Formula, Symmetry, Functional, Result
Ba2ScPd4Sb3, P-4m2, r²SCAN, absolute value of eQV_zz/h at the scandium nucleus 18.9 MHz; highest ν_NQR(Sc) 4.06 MHz
Sc3Cu4Ge2Si2, Immm, r²SCAN, absolute value of eQV_zz/h at the germanium nucleus 32.9 MHz; highest ν_NQR(Ge) 5.45 MHz; zz component of the Si electric-field-gradient tensor in its principal axis system 2.01 ×10²¹ V/m²; asymmetry parameter of the electric field gradient at Si 0.39
Sc9ZrIn2, P4/mmm, r²SCAN, absolute value of eQV_zz/h at the indium nucleus 77.0 MHz; highest ν_NQR(In) 12.8 MHz
LaPd8In2, C2/m, r²SCAN, absolute value of eQV_zz/h at the indium nucleus 103 MHz; highest ν_NQR(In) 16.8 MHz
CrGaAl, P4_2/mmc, r²SCAN, absolute value of eQV_zz/h at the gallium nucleus 58.7 MHz; highest ν_NQR(Ga) 30.3 MHz; zz component of the Al electric-field-gradient tensor in its principal axis system 5.12 ×10²¹ V/m²; asymmetry parameter of the electric field gradient at Al 0.60; absolute value of eQV_zz/h at the aluminum nucleus 18.2 MHz; highest ν_NQR(Al) 5.14 MHz
Zr3CuZn2, P4/mmm, r²SCAN, absolute value of eQV_zz/h at the zinc nucleus 1.44 MHz; highest ν_NQR(Zn) 0.431 MHz
Cs2AuZnO, P21/m, r2SCAN+rVV10, absolute value of eQV_zz/h at the oxygen nucleus 2.63 MHz; highest ν_NQR(O) 0.757 MHz
La6CoIn2N, P-1, r²SCAN, absolute value of eQV_zz/h at the indium nucleus 18.4 MHz; highest ν_NQR(In) 2.88 MHz; zz component of the N electric-field-gradient tensor in its principal axis system -2.06 ×10²¹ V/m²; asymmetry parameter of the electric field gradient at N 0.01; absolute value of eQV_zz/h at the nitrogen nucleus 1.02 MHz; highest ν_NQR(N) 0.767 MHz
Sc2PdIn, P4/mmm, r²SCAN, absolute value of eQV_zz/h at the palladium nucleus 46.6 MHz; highest ν_NQR(Pd) 14.0 MHz; zz component of the In electric-field-gradient tensor in its principal axis system 0.55 ×10²¹ V/m²; asymmetry parameter of the electric field gradient at In 0.00; absolute value of eQV_zz/h at the indium nucleus 10.2 MHz; highest ν_NQR(In) 1.70 MHz
Ba2CeRuO6, Fm-3m, r²SCAN, absolute value of eQV_zz/h at the ruthenium nucleus 166 MHz; highest ν_NQR(Ru) 49.9 MHz; zz component of the O electric-field-gradient tensor in its principal axis system 4.44 ×10²¹ V/m²; asymmetry parameter of the electric field gradient at O 0.22; absolute value of eQV_zz/h at the oxygen nucleus 2.75 MHz; highest ν_NQR(O) 0.816 MHz
Sr2PdPt3In4, P-4m2, r²SCAN, absolute value of eQV_zz/h at the palladium nucleus 129 MHz; highest ν_NQR(Pd) 38.6 MHz
Ag2CuAsSe4, I-4, r2SCAN+rVV10, absolute value of eQV_zz/h at the arsenic nucleus 4.02 MHz; highest ν_NQR(As) 2.01 MHz; zz component of the Se electric-field-gradient tensor in its principal axis system 43.1 ×10²¹ V/m²; asymmetry parameter of the electric field gradient at Se 0.07
Na2Mn2(C2O4)(SO3)2·2H2O, C2/c, r2SCAN+U+rVV10, absolute value of eQV_zz/h at the sulfur nucleus 35.7 MHz; highest ν_NQR(S) 17.9 MHz
Ba2SrReO6, R-3, r²SCAN, absolute value of eQV_zz/h at the strontium nucleus 19.7 MHz; highest ν_NQR(Sr) 3.27 MHz; zz component of the Re electric-field-gradient tensor in its principal axis system -23.4 ×10²¹ V/m²; asymmetry parameter of the electric field gradient at Re 0.01; absolute value of eQV_zz/h at the rhenium nucleus 1098 MHz; highest ν_NQR(Re) 330 MHz
SrAg2MgCl6, R3, r2SCAN+rVV10, absolute value of eQV_zz/h at the magnesium nucleus 0.041 MHz; highest ν_NQR(Mg) 0.012 MHz
BaBiVO5, P-1, r²SCAN, absolute value of eQV_zz/h at the bismuth nucleus 785 MHz; highest ν_NQR(Bi) 129 MHz; zz component of the V electric-field-gradient tensor in its principal axis system 2.15 ×10²¹ V/m²; asymmetry parameter of the electric field gradient at V 0.71; absolute value of eQV_zz/h at the vanadium nucleus 2.71 MHz; highest ν_NQR(V) 0.549 MHz
Ba2ZnN2, I4/mmm, r²SCAN, absolute value of eQV_zz/h at the zinc nucleus 60.5 MHz; highest ν_NQR(Zn) 18.2 MHz; zz component of the N electric-field-gradient tensor in its principal axis system 2.34 ×10²¹ V/m²; asymmetry parameter of the electric field gradient at N 0.00; absolute value of eQV_zz/h at the nitrogen nucleus 1.16 MHz; highest ν_NQR(N) 0.867 MHz
BeZnSi2As4, I-4, r²SCAN, absolute value of eQV_zz/h at the zinc nucleus 0.157 MHz; highest ν_NQR(Zn) 0.047 MHz; zz component of the As electric-field-gradient tensor in its principal axis system -15.6 ×10²¹ V/m²; asymmetry parameter of the electric field gradient at As 0.79; absolute value of eQV_zz/h at the arsenic nucleus 117 MHz; highest ν_NQR(As) 64.6 MHz
Ba2Ag5Al4Ge, Amm2, r²SCAN, absolute value of eQV_zz/h at the germanium nucleus 29.8 MHz; highest ν_NQR(Ge) 4.97 MHz
RbZnBr3, Cmc21, r2SCAN+rVV10, absolute value of eQV_zz/h at the zinc nucleus 10.7 MHz; highest ν_NQR(Zn) 3.11 MHz
LaYZn2Ge2, P6_3/mmc, r²SCAN, absolute value of eQV_zz/h at the zinc nucleus 8.46 MHz; highest ν_NQR(Zn) 2.54 MHz; zz component of the Ge electric-field-gradient tensor in its principal axis system -2.73 ×10²¹ V/m²; asymmetry parameter of the electric field gradient at Ge 0.00; absolute value of eQV_zz/h at the germanium nucleus 12.9 MHz; highest ν_NQR(Ge) 2.15 MHz
BaSr2PbCl8, Pmmm, r2SCAN+rVV10, absolute value of eQV_zz/h at the strontium nucleus 1.93 MHz; highest ν_NQR(Sr) 0.296 MHz; zz component of the Pb electric-field-gradient tensor in its principal axis system 2.23 ×10²¹ V/m²; asymmetry parameter of the electric field gradient at Pb 0.07
CaGeS2, Pmn21, r²SCAN, absolute value of eQV_zz/h at the germanium nucleus 30.5 MHz; highest ν_NQR(Ge) 5.03 MHz
Li2ZrWN4, Pmn2_1, r²SCAN, absolute value of eQV_zz/h at the zirconium nucleus 17.3 MHz; highest ν_NQR(Zr) 5.18 MHz; zz component of the W electric-field-gradient tensor in its principal axis system 27.4 ×10²¹ V/m²; asymmetry parameter of the electric field gradient at W 0.49